Calculated properties

DFT-r2SCAN run on ScTiCoNi (F-43m) finished: absorption of a small sphere in water (400 to 700 nm) = 14 μm²/μm³, absorption of a small sphere in water (700 to 1350 nm) = 6.2 μm²/μm³
r²SCAN+rVV10 run on C18H24N2O4 (P-1, No. 2) finished: mean Bader basin volume (C) = 9.1 Å³, mean Bader basin volume (H) = 6.1 Å³, mean Bader basin volume (O) = 17.3 Å³, mean Bader basin volume (N) = 14.7 Å³